According to r2SCAN+rVV10, α-In₂Se₃-type monolayer Ga₂Se₂Te (Se-Ga-Se-Ga-Te, bottom to top) (homogeneous switching, fixed lattice constants, start: fourfold cation beneath, sixfold above, s = all-atom path length, polar state with fourfold cation beneath) (remark: not checked against measurements) has an electrostatic potential step at s = 0.39 Å (vacuum above minus below) of -0.75 V, an electrostatic potential step at s = 0.73 Å (vacuum above minus below) of -0.61 V, an electrostatic potential step at s = 1.08 Å (vacuum above minus below) of -0.40 V, an electrostatic potential step at s = 1.44 Å (vacuum above minus below) of -0.19 V, an electrostatic potential step at s = 1.8 Å (vacuum above minus below) of 0.00 V and an electrostatic potential step at s = 2.21 Å (vacuum above minus below) of 0.19 V.